| compound | symmetry | system | method | remark | result | measured |
|---|---|---|---|---|---|---|
| Zn₃Co₂Sc₃ | P-62m | - | HISS | - | density of electronic states g(E) within roughly 0.4 eV on either side of the Fermi level 0.506 states/eV per atom | - |
| PdRb₂F₃Br (110) | Amm2 | 7.2 Å film | HISS | doubtful: the cells may differ in a second way, such as a distortion that only some of them made, so their differences needn't come from the stated change | IP 6.68 eV | - |
| rocksaline MoMgN₂ (11-20) | - | 5.8 Å film | HSE06 | - | calculated E_g^dir 0.445 eV | - |
| silver indium ditelluride | P3m1 | - | GGA-PBEsol | - | cell length a 4.546 Å; c lattice constant 7.367 Å; ρ 6.018 g/cm3; average nearest-neighbor distance ⟨d_NN⟩ 2.732 Å; smallest interatomic separation 2.689 Å | AgInTe2 (chalcopyrite, I-42d): density 6.08 g/cm³ |
| Ga₂AlLi₃O₆ | C2/m | - | GW (G0W0 from PBEsol) | - | calculated widest gap in the density of states around E_F 6.869 eV; calculated E_LUMO − E_HOMO 6.869 eV | - |
| Sn₂VTiS₈ | C2/m | - | r²SCAN | - | density of electronic states g(E) within roughly 0.4 eV on either side of the Fermi level 0.249 states/eV per atom; spin polarisation of the electronic states near the Fermi level 52.89 %; largest on-site spin moment 1.047 μ_B | - |
| alpha-nickel(II) molybdate | C2/m | Pt_{Mo} defect (site 1 of 2), 1 in 4 | N12 | doubtful: the moment doesn't fit the electron count, so bands are partly filled on this k-mesh | total spin magnetic moment of the cell 8.245 μ_B; largest on-site spin moment 1.467 μ_B | - |
| HgCdZnS₃ | Cc | - | r2SCAN+D3(BJ)-ATM+SOC | - | cell volume per atom 23.1 Å³/atom | - |
| Al₂BiLaO₆ | Imm2 | P_{O} defect (site 2 of 3), 2.78% P | DD-RSH-CAM | - | total spin magnetic moment of the cell 1 μ_B; largest on-site spin moment 0.231 μ_B | - |
| CuCsC₂ | P4₂/mmc | Va_{Cu}⁰ defect, 32-atom cell | GGA-PBEsol | doubtful: the moment doesn't fit the electron count, so bands are partly filled on this k-mesh | total spin magnetic moment of the cell 0.888 μ_B; largest on-site spin moment 0.126 μ_B | - |
| Na3Sr3Sb2Bi | - | (10-10) film, about 14 Å thick (on the ordered crystal's own axes) | GGA-PBEsol | - | IP 2.85 eV | - |
| VMnKF₆ (11-20) | P312 | 8.2 Å film | r²SCAN | - | magnetic moment 0.78 Bohr magnetons per atom | - |
| Ni₂PdPtSi₂ | P4mm | - | r²SCAN | - | cell length a 3.544 Å; c lattice constant 6.015 Å | - |
| TaHf₃S₂Te₅Se | Pm | - | rVV10 | - | density of electronic states g(E) within roughly 0.4 eV on either side of the Fermi level 0.406 states/eV per atom; Voigt–Reuss–Hill shear modulus 19.69 GPa; E_VRH 48.65 GPa; highest Gamma-point phonon wavenumber of the calculated cell 284.7 cm-1; ΔE_mix vs. P2/m Hf₃TaS₂Se₆ and P2/m Hf₃TaS₂Te₆ 6.534 meV/atom; Poisson's ratio ν_H in the Hill approximation 0.236 | - |
| Cr₅CuSe₈ | I-4m2 | Va_{Se}⁰ defect (next to 3 Cr and 1 Cu), 28-atom cell, from the pure elements | HSE06 | doubtful: it includes the strain energy of another functional's geometry | defect formation enthalpy ΔH_f 1.74 eV | - |
| α-tin(II) oxide | - | Tl_{Sn} defect, 1 in 16 | r²SCAN | doubtful: it includes the strain energy of another functional's geometry | substitution energy 0.46 eV | - |
| tristrontium diphosphide (10-10) | P-3m1 | 17.6 Å film | HISS+SOC | - | conduction band minimum below the vacuum level 3.20 eV | - |
| silver vanadium trioxide | P1 | Au_{Ag} defect (site 2 of 4), 1 in 8 | vdW-DF-cx | doubtful: it includes the strain energy of another functional's geometry | substitution energy 1.40 eV | - |
| Ga₂STe₂ | Cm | - | r2SCANh | - | calculated energy gap 2.40 eV | - |
| W₅V₃ (110) | P4/mmm | 8.7 Å film | r²SCAN | - | average nearest-neighbor distance ⟨d_NN⟩ 2.609 Å; slab thickness d between the centres of the outermost atoms 6.514 Å; smallest interatomic separation 2.588 Å | - |
| Hg₂CdSeTe₂ | C2 | Ag_{Hg} defect (next to 2 Se and 2 Te), 1 in 10 | LDA | doubtful | total spin magnetic moment of the cell 0.000 μ_B; largest on-site spin moment 0.000 μ_B | - |
| chalcopyrite ZnSiP2 | I-42d | Hf substituting for Zn, 1 in 8 | r²SCAN | - | cell length a 5.416 Å; c lattice constant 10.49 Å; doped-site bond distance d_avg, averaged over the 4 nearest neighbours 2.483 Å; change in average atomic volume 1.891 % | - |
| IrPtBaGe₂ | I-4m2 | Va_{Ge}⁰ defect, 25-atom cell, from the pure elements | SevenNet-l3i5 (machine-learned potential) | doubtful: it relaxed to a cell whose proportions differ from the given one's by over 8% | defect formation enthalpy ΔH_f 1.44 eV | - |
| Cd₄Zn₂Mg₃Se₉ | Cm | - | PET-MAD-S 1.6 (machine-learned potential) | - | Voigt–Reuss–Hill shear modulus 18.78 GPa; E_VRH 50.15 GPa; highest Gamma-point phonon wavenumber of the calculated cell 302.6 cm-1; ΔE_mix vs. P3m1 MgCd₂Se₃ and P3m1 MgZn₂Se₃ -0.491 meV/atom; Poisson's ratio ν_H in the Hill approximation 0.335; longitudinal acoustic velocity (polycrystalline average) 3.993 km s⁻¹ | - |